* SrYPd10 (space group Pmmm): r2SCAN bare Drude plasma energy 4.28 eV, lowest bare plasma energy over all polarisations 3.35 eV, lowest volume plasmon energy Ep 7.51 eV, plasmonic quality factor −ε1/ε2 at 633 nm 0.42, total solar absorptance of an opaque surface 36 %, luminous transmittance T_lum for a 10 nm thin film 25 %
* Ga₂PdY (space group #63): r2SCAN bare Drude plasma energy 4.40 eV, lowest bare plasma energy over all polarisations 4.29 eV, lowest volume plasmon energy Ep 13.89 eV, plasmonic quality factor −ε1/ε2 at 633 nm 0.08, total solar absorptance of an opaque surface 44 %, luminous transmittance T_lum for a 10 nm thin film 27 %
* C15 Cr₂Ti: r2SCAN bare Drude plasma energy 4.20 eV, lowest volume plasmon energy Ep 10.45 eV, plasmonic quality factor −ε1/ε2 at 633 nm 0.17, total solar absorptance of an opaque surface 36 %, luminous transmittance T_lum for a 10 nm thin film 11 %, average imaginary part of the interband relative permittivity (800–2500 nm) 45
* Al₃Ru₄Sc₂ (space group #164): r2SCAN bare Drude plasma energy 2.79 eV, lowest volume plasmon energy Ep 18.46 eV, total solar absorptance of an opaque surface 47 %, luminous transmittance T_lum for a 10 nm thin film 24 %, width of the hyperbolic frequency range 0.00 eV, average imaginary part of the interband relative permittivity (800–2500 nm) 26
* Au₂La₄N (space group #64): r2SCAN bare Drude plasma energy 2.51 eV, lowest bare plasma energy over all polarisations 1.30 eV, lowest volume plasmon energy Ep 11.49 eV, plasmonic quality factor −ε1/ε2 at 633 nm 0.35, total solar absorptance of an opaque surface 45 %, luminous transmittance T_lum for a 10 nm thin film 40 %
* ZnPt₂La (space group #59): r2SCAN bare Drude plasma energy 4.50 eV, lowest bare plasma energy over all polarisations 1.89 eV, lowest volume plasmon energy Ep 11.68 eV, plasmonic quality factor −ε1/ε2 at 633 nm 0.15, total solar absorptance of an opaque surface 42 %, luminous transmittance T_lum for a 10 nm thin film 24 %
* Cu5PdS4 (space group Pmmn): r2SCAN bare Drude plasma energy 2.91 eV, lowest bare plasma energy over all polarisations 2.60 eV, lowest volume plasmon energy Ep 18.62 eV, plasmonic quality factor −ε1/ε2 at 633 nm 0.10, total solar absorptance of an opaque surface 56 %, luminous transmittance T_lum for a 10 nm thin film 69 %
* Co₅Fe (space group #189): r2SCAN bare Drude plasma energy 6.55 eV, lowest bare plasma energy over all polarisations 6.49 eV, plasmonic quality factor −ε1/ε2 at 633 nm 0.03, total solar absorptance of an opaque surface 32 %, luminous transmittance T_lum for a 10 nm thin film 13 %, width of the hyperbolic frequency range 0.00 eV
* Pd₂BaGeAs (space group #139): r2SCAN bare Drude plasma energy 4.47 eV, lowest bare plasma energy over all polarisations 2.59 eV, lowest volume plasmon energy Ep 12.51 eV, plasmonic quality factor −ε1/ε2 at 633 nm 0.22, total solar absorptance of an opaque surface 43 %, luminous transmittance T_lum for a 10 nm thin film 41 %
* Ga₂VTa₈ (space group #12): r2SCAN bare Drude plasma energy 2.80 eV, lowest bare plasma energy over all polarisations 2.60 eV, lowest volume plasmon energy Ep 20.86 eV, total solar absorptance of an opaque surface 40 %, luminous transmittance T_lum for a 10 nm thin film 19 %, width of the hyperbolic frequency range 0.00 eV
* Cu₃Se₄ (space group #12): r2SCAN bare Drude plasma energy 3.90 eV, lowest bare plasma energy over all polarisations 2.53 eV, lowest volume plasmon energy Ep 19.05 eV, plasmonic quality factor −ε1/ε2 at 633 nm 0.43, total solar absorptance of an opaque surface 42 %, luminous transmittance T_lum for a 10 nm thin film 51 %
* Zn₄Ni₃ (space group #166): r2SCAN bare Drude plasma energy 5.88 eV, lowest bare plasma energy over all polarisations 5.59 eV, lowest volume plasmon energy Ep 13.66 eV, plasmonic quality factor −ε1/ε2 at 633 nm 0.59, total solar absorptance of an opaque surface 34 %, luminous transmittance T_lum for a 10 nm thin film 37 %
* RhCrNb₂ (space group #123): r2SCAN bare Drude plasma energy 4.81 eV, lowest bare plasma energy over all polarisations 4.31 eV, lowest volume plasmon energy Ep 10.99 eV, plasmonic quality factor −ε1/ε2 at 633 nm 0.07, total solar absorptance of an opaque surface 37 %, luminous transmittance T_lum for a 10 nm thin film 13 %
* PbIrGd₂ (space group #123): r2SCAN bare Drude plasma energy 4.13 eV, lowest bare plasma energy over all polarisations 1.88 eV, lowest volume plasmon energy Ep 12.24 eV, plasmonic quality factor −ε1/ε2 at 633 nm 0.04, total solar absorptance of an opaque surface 41 %, luminous transmittance T_lum for a 10 nm thin film 24 %
* Nb₃TiZr₃N₈ (space group #166): r2SCAN bare Drude plasma energy 5.14 eV, lowest bare plasma energy over all polarisations 4.41 eV, lowest volume plasmon energy Ep 2.51 eV, width of the transparency window above the plasmon 0.00 eV, plasmonic quality factor −ε1/ε2 at 633 nm 1.7, total solar absorptance of an opaque surface 33 %
* Zn₂AuCaSi (space group #107): r2SCAN bare Drude plasma energy 5.81 eV, lowest bare plasma energy over all polarisations 4.98 eV, lowest volume plasmon energy Ep 12.45 eV, total solar absorptance of an opaque surface 43 %, luminous transmittance T_lum for a 10 nm thin film 21 %, width of the hyperbolic frequency range 0.00 eV